| Compound | Space group | System | Functional | Result |
|---|---|---|---|---|
| Ag$_2$MgSSe$_3$Si | Cm | (010) facet, 16.2 Å slab | N12-SX | ionization potential (IP) 6.2 eV |
| ClHOSr | P6$_3$mc | - | r²SCAN | theoretical largest gap near E$_F$ 5.711 eV; theoretical energy gap between occupied and unoccupied states 5.711 eV |